First-principles data

We ran DFT (PBEsol) on Ti4SnGeO12 [No. 21] (remark: doubtful: the cell and its end members may not have kept one structure) and found that its formation energy referenced to the C222 phases of Ti2SnO6 and Ti2GeO6 is 2.606 meV/atom.